Calculated properties

| Formula | Space group | Case | Method | Computed smallest direct gap [eV] | experiment |
|---|---|---|---|---|---|
| zinc(II) selenide (ZnSe) | - | +2% [111] uniaxial strain | B3PW91 | 2.431 | unstrained ZnSe (zincblende, F-43m): band gap 2.67 eV |
| InGa3P4 | R3m | (11-20) in-plane biaxial strain of +2.4% | hybrid DFT (HSE06) | 1.592 | - |
| In6PtGe2O9 | Fm-3m | - | HSE06@PBE | 2.358 | - |
| InGa2N3 | I-4m2 | +2% [001] uniaxial strain | DFT (r2SCAN) | 0.950 | - |